With PET-OMat-S (machine-learned potential), we obtain for Co2BaSb2 [I4/mmm] (remark: without LO-TO splitting) a highest-frequency Γ mode without LO–TO splitting of 226 1/cm.